Simulation summary

hexagonal Sc3IrGa3Ge2 (P-62m, hexagonal) was studied in r²SCAN, where its optical absorption per unit volume of a small spherical particle in water between 400 and 700 nm equals 8.5 μm²/μm³ and its optical absorption per unit volume of a small spherical particle in water between 700 and 1350 nm equals 3.2 μm²/μm³.
hexagonal CsLuS2 (P6_3/mmc, hexagonal) was studied in r²SCAN+rVV10, where its ratio of bulk modulus to shear modulus equals 1.62, its longitudinal sound velocity equals 4.01 km s⁻¹, its transverse elastic wave velocity vt equals 2.33 km s⁻¹, its mean acoustic wave velocity equals 2.59 km s⁻¹, its Debye temperature TD equals 256 K and its minimum phonon thermal conductivity equals 0.53 W m⁻¹ K⁻¹.
Within r²SCAN, cubic Re2Co21B6 (Fm-3m, cubic) is found to have a Re 5d PDOS at EF (states/eV/Re atom) of 0.63, a Co 3d PDOS at EF (states/eV/Co atom) of 1.15 and a B 2p PDOS at EF (states/eV/B atom) of 0.13.
tetragonal CaNiAuSi2 (I-4m2, tetragonal) was studied in r²SCAN, where its bulk modulus B equals 112 GPa.